Computed values

DD-r2SCAN predicts that the H_{i}–O_{i} center in IGZO (InGaZnO4) (space group P2/m, monoclinic) (with its cations ordered, net spin 0 μB at charge +1 and 1 μB at charge 0, in a metastable form at charge +1) (remark: a lower electronic state was found; one charge is never the lowest (negative U); from an extrapolated curve; such values missed their lab check) has an E(q = 0, Req of q = +1) − E(q = 0, Req of q = 0) of 4.37 eV. DFT-HSE06 predicts that a Co_{i} center in 4H-silicon carbide (net spin 2 μB at charge +1 and 1 μB at charge 0, in a metastable form at charge 0) (remark: one charge is never the lowest (negative U); a lower electronic state was found; such values missed their lab check) has an E(q = +1, Req of q = 0) − E(q = +1, Req of q = +1) of 1.11 eV and an E(q = 0, Req of q = +1) − E(q = 0, Req of q = 0) of 0.94 eV. DD-r2SCAN predicts that the Sb_{Si}–Se_{Si} center in diamond cubic silicon (net spin 0 μB at charge +1 and 1 μB at charge 0) (remark: it has rearranged away from the named sites; such values missed their lab check) has an E(q = +1, Req of q = 0) − E(q = +1, Req of q = +1) of 0.05 eV, a Huang–Rhys factor for lattice relaxation after the charge-state change 0 → +1, evaluated in charge state +1 of 2.4, an effective phonon energy at charge +1, +1/0 configuration coordinate of 21 meV, an E(q = 0, Req of q = +1) − E(q = 0, Req of q = 0) of 0.05 eV, a Huang–Rhys factor for lattice relaxation after the charge-state change +1 → 0, evaluated in charge state 0 of 2.2 and an effective phonon energy at charge 0, +1/0 configuration coordinate of 21 meV. DD-r2SCAN predicts that an O_{Ge} center in diamond-cubic germanium (net spin 1 μB at charge -1 and 0 μB at charge -2) (remark: it has rearranged away from the named sites; such values missed their lab check) has an E(q = -1, Req of q = -2) − E(q = -1, Req of q = -1) of 0.12 eV, a Huang–Rhys factor for lattice relaxation after the charge-state change -2 → -1, evaluated in charge state -1 of 9.6, an effective phonon energy at charge -1, -1/-2 configuration coordinate of 13 meV, an E(q = -2, Req of q = -1) − E(q = -2, Req of q = -2) of 0.12 eV, a Huang–Rhys factor for lattice relaxation after the charge-state change -1 → -2, evaluated in charge state -2 of 9.6 and an effective phonon energy at charge -2, -1/-2 configuration coordinate of 12 meV. HISS gives a vacancy of Zr in monoclinic ZrO2 (space group P21/c) (net spin 1 μB at charge -1 and 0 μB at charge -2, in a metastable form at charge -1) (remark: one charge is never the lowest (negative U); such values missed their lab check) an E(q = -1, Req of q = -2) − E(q = -1, Req of q = -1) of 1.73 eV, a Huang–Rhys factor for lattice relaxation after the charge-state change -2 → -1, evaluated in charge state -1 of 55, an effective phonon energy at charge -1, -1/-2 configuration coordinate of 28 meV, an E(q = -2, Req of q = -1) − E(q = -2, Req of q = -2) of 1.72 eV, a Huang–Rhys factor for lattice relaxation after the charge-state change -1 → -2, evaluated in charge state -2 of 44 and an effective phonon energy at charge -2, -1/-2 configuration coordinate of 35 meV. HISS predicts that a Sb_{Si} center in beta-silicon nitride (space group P63/m, hexagonal) (net spin 0 μB at charge +1 and 1 μB at charge 0) (remark: one charge is never the lowest (negative U); such values missed their lab check) has an E(q = +1, Req of q = 0) − E(q = +1, Req of q = +1) of 1.43 eV, a Huang–Rhys factor for lattice relaxation after the charge-state change 0 → +1, evaluated in charge state +1 of 31, an effective phonon energy at charge +1, +1/0 configuration coordinate of 41 meV, an E(q = 0, Req of q = +1) − E(q = 0, Req of q = 0) of 1.34 eV, a Huang–Rhys factor for lattice relaxation after the charge-state change +1 → 0, evaluated in charge state 0 of 29 and an effective phonon energy at charge 0, +1/0 configuration coordinate of 42 meV. DFT-HSE06 gives a Ru_{Al} center in wurtzite aluminum nitride (space group P63mc, hexagonal) (net spin 0 μB at charge +1 and 1 μB at charge 0) (remark: such values missed their lab check) an E(q = +1, Req of q = 0) − E(q = +1, Req of q = +1) of 0.78 eV, a Huang–Rhys factor for lattice relaxation after the charge-state change 0 → +1, evaluated in charge state +1 of 12, an effective phonon energy at charge +1, +1/0 configuration coordinate of 54 meV, an E(q = 0, Req of q = +1) − E(q = 0, Req of q = 0) of 0.78 eV, a Huang–Rhys factor for lattice relaxation after the charge-state change +1 → 0, evaluated in charge state 0 of 13 and an effective phonon energy at charge 0, +1/0 configuration coordinate of 53 meV. DD-r2SCAN predicts that Li on Hf's site in monoclinic HfO2 (space group P21/c) (net spin 0 μB at charge -1 and 1 μB at charge -2, in a metastable form at charge -2) (remark: one charge is never the lowest (negative U); such values missed their lab check) has an E(q = -2, Req of q = -1) − E(q = -2, Req of q = -2) of 4.28 eV. HISS gives F on N's site in wurtzite GaN (space group P63mc) (net spin 1 μB at charge +1 and 0 μB at charge 0) (remark: one charge is never the lowest (negative U); such values missed their lab check) an E(q = +1, Req of q = 0) − E(q = +1, Req of q = +1) of 1.40 eV, a Huang–Rhys factor for lattice relaxation after the charge-state change 0 → +1, evaluated in charge state +1 of 69, an effective phonon energy at charge +1, +1/0 configuration coordinate of 19 meV, an E(q = 0, Req of q = +1) − E(q = 0, Req of q = 0) of 1.10 eV, a Huang–Rhys factor for lattice relaxation after the charge-state change +1 → 0, evaluated in charge state 0 of 41 and an effective phonon energy at charge 0, +1/0 configuration coordinate of 24 meV. DD-r2SCAN gives a vacancy of O in hexagonal La2O3 (space group P-3m1) (on the O site with 6 La neighbours at a mean 2.73 Å, net spin 0 μB at charge 0 and 1 μB at charge -1) (remark: one charge is never the lowest (negative U); from an extrapolated curve; such values missed their lab check) an E(q = -1, Req of q = 0) − E(q = -1, Req of q = -1) of 0.92 eV and a Huang–Rhys factor for lattice relaxation after the charge-state change 0 → -1, evaluated in charge state -1 of 27. HISS gives an Ir_{Si} center in alpha-quartz silica (net spin 2 μB at charge +1 and 3 μB at charge 0, in a metastable form at charge +1) (remark: such values missed their lab check) an E(q = +1, Req of q = 0) − E(q = +1, Req of q = +1) of 1.28 eV, a Huang–Rhys factor for lattice relaxation after the charge-state change 0 → +1, evaluated in charge state +1 of 50, an effective phonon energy at charge +1, +1/0 configuration coordinate of 20 meV, an E(q = 0, Req of q = +1) − E(q = 0, Req of q = 0) of 1.36 eV, a Huang–Rhys factor for lattice relaxation after the charge-state change +1 → 0, evaluated in charge state 0 of 45 and an effective phonon energy at charge 0, +1/0 configuration coordinate of 24 meV. DD-r2SCAN predicts that a Co_{i} center in zinc-blende SiGe (an ordered alloy, net spin 2 μB at charge +1 and 3 μB at charge 0) (remark: such values missed their lab check) has an E(q = +1, Req of q = 0) − E(q = +1, Req of q = +1) of 0.01 eV, a Huang–Rhys factor for lattice relaxation after the charge-state change 0 → +1, evaluated in charge state +1 of 0.44, an effective phonon energy at charge +1, +1/0 configuration coordinate of 31 meV, an E(q = 0, Req of q = +1) − E(q = 0, Req of q = 0) of 0.01 eV, a Huang–Rhys factor for lattice relaxation after the charge-state change +1 → 0, evaluated in charge state 0 of 0.43 and an effective phonon energy at charge 0, +1/0 configuration coordinate of 30 meV.